- V4Ga2GeC [P-3m1, trigonal]: r²SCAN density of states N(E) averaged over approximately E_F ± 0.2 eV 0.779 states/eV per atom
- AsSb [P21/m]: HSE12s density of states N(E) averaged over approximately E_F ± 0.2 eV 0.131 states/eV per atom
- Bi5As4Se [Immm, orthorhombic], with the lattice vectors of Bi5As4Te: r²SCAN density of states N(E) averaged over approximately E_F ± 0.2 eV 0.389 states/eV per atom
- HfZr2O [C2, monoclinic], 9 GPa: GGA-PBEsol density of states N(E) averaged over approximately E_F ± 0.2 eV 0.605 states/eV per atom
- Nb4TaC4 [I4/m, tetragonal]: r²SCAN-L density of states N(E) averaged over approximately E_F ± 0.2 eV 0.354 states/eV per atom
- MgGa2 [I4/mmm, tetragonal]: OFR2 density of states N(E) averaged over approximately E_F ± 0.2 eV 0.363 states/eV per atom
- InGe2 [I4/mmm]: LDA density of states N(E) averaged over approximately E_F ± 0.2 eV 0.436 states/eV per atom, average Fermi velocity 11.76 10⁵ m/s
- Nb3W5 [Im-3m], -2.4% biaxial strain in the (001) plane: r²SCAN+SOC density of states N(E) averaged over approximately E_F ± 0.2 eV 0.432 states/eV per atom
- Hf3Pt [Pm-3n, cubic]: r²SCAN density of states N(E) averaged over approximately E_F ± 0.2 eV 1.067 states/eV per atom
- PbCdSe2 [P4/mmm, tetragonal]: GGA-PBEsol density of states N(E) averaged over approximately E_F ± 0.2 eV 0.172 states/eV per atom, average Fermi velocity 6.460 10⁵ m/s
- NbWRu2Co2 [Imm2, orthorhombic]: LDA density of states N(E) averaged over approximately E_F ± 0.2 eV 1.549 states/eV per atom, maximum local spin moment 0.001 μ_B
- A15 Ti3Ir [Pm-3n, cubic]: GGA-PBEsol density of states N(E) averaged over approximately E_F ± 0.2 eV 1.344 states/eV per atom
- Ti2Nb2C3 [C2/m, monoclinic]: GAM density of states N(E) averaged over approximately E_F ± 0.2 eV 0.378 states/eV per atom
- Au3Cu7 [C2/m, monoclinic]: HISS density of states N(E) averaged over approximately E_F ± 0.2 eV 0.208 states/eV per atom
- Ta2Cr [I4/mmm], -0.5% uniaxial strain along [110]: r²SCAN density of states N(E) averaged over approximately E_F ± 0.2 eV 1.115 states/eV per atom, average Fermi velocity 3.817 10⁵ m/s, strain energy 0.096 meV per atom, uniaxial stress (tension positive) -0.345 GPa
- Mg2CdH6 [Fm-3m]: GGA-PBEsol density of states N(E) averaged over approximately E_F ± 0.2 eV 0.115 states/eV per atom
- KNi2Te2 [I4/mmm, tetragonal]: r²SCAN density of states N(E) averaged over approximately E_F ± 0.2 eV 0.966 states/eV per atom
- La2InO2 [I4/mmm, tetragonal], +0.8% (001) biaxial strain: HSE06 density of states N(E) averaged over approximately E_F ± 0.2 eV 0.568 states/eV per atom, strain energy 1.222 meV per atom, direction-averaged in-plane stress σ_ip (positive for tension) 0.872 GPa
- Ag9Pt [Pmmm, orthorhombic]: rev-vdW-DF2 (remark: doubtful: the k-mesh, or the interpolation on it, may be too coarse) density of states N(E) averaged over approximately E_F ± 0.2 eV 0.316 states/eV per atom
- NaCl-type scandium monoselenide: GW (G₀W₀@PBEsol) density of states N(E) averaged over approximately E_F ± 0.2 eV 0.570 states/eV per atom, average Fermi velocity 7.150 10⁵ m/s
- ZrTiGe [P-62m]: LDA density of states N(E) averaged over approximately E_F ± 0.2 eV 0.713 states/eV per atom
- CeSeF [P63/mmc, hexagonal], with the lattice vectors of CeSF: PBEsol+SOC density of states N(E) averaged over approximately E_F ± 0.2 eV 2.850 states/eV per atom, maximum local spin moment 0.783 μ_B, maximum on-site orbital magnetic moment (absolute value) 0.854 μ_B
- IrTi7 [Fmmm, orthorhombic]: r²SCAN density of states N(E) averaged over approximately E_F ± 0.2 eV 1.567 states/eV per atom, ΔE (vs. Fm-3m phase) -47.43 meV per atom
- LaMn2In2B [P4/mmm, tetragonal]: LAK density of states N(E) averaged over approximately E_F ± 0.2 eV 0.587 states/eV per atom, spin polarization near the Fermi level -9.11 %, maximum local spin moment 3.479 μ_B